First-principles data

Crystal & System & Functional & Remark & Core-level Cu 2p3/2 binding energy (from the Fermi level, calibrated to one measured line) [eV] & Core-level Cu 2p3/2 binding-energy shift (relative to the substrate's own line) [eV] \\
\hline
clean Cu(111) surface & surface Cu atom (bonded to 9 Cu, and to As of the adsorbate; 0.1 Å above the adsorbate-free surface's top heavy atom) beside intact adsorbed AsH2(tBu), surface concentration Γ = 1.14 nm⁻² & RPBE ΔSCF on r²SCAN+rVV10 geometries & its lab check passed, but had no case like this & 933.02 & 0.21 \\